DFT results

At the LDA level, a (10-10)-cut slab of Ti6Bi2P (approximately 12 Å thick, indexed in the ordered unit cell, with Sc on the outermost Ti sites) shows a net magnetic moment of 0.00 μB per atom. According to r²SCAN, the (10-10) surface of Co3Ni3Cu (P63/m) (11.3 Å film) has a net magnetic moment of 1.14 μB per atom. According to r²SCAN, the (10-11) surface of MgCrO3 (R-3) (8.2 Å film) has a net magnetic moment of 0.40 μB per atom. At the r²SCAN level, a (100)-cut slab of CuFeSb (thickness ≈ 8 Å) shows a net magnetic moment of 0.90 μB per atom. At the r²SCAN level, RuRhFe2P4 (Pm) shows a net magnetic moment of 0.08 μB per atom. At the r²SCAN+rVV10 level, RbIrPoO6 (P312) shows a net magnetic moment of 0.22 μB per atom. At the r²SCAN level, the (11-20) surface plane of ZrCrAlC (P-6m2) (7.7-Å-thick slab) shows a net magnetic moment of 0.45 μB per atom. At the r²SCAN+rVV10 level, the (11-20) surface plane of MgSnCoF6 (P312) (5.3-Å-thick slab) shows a net magnetic moment of 0.33 μB per atom.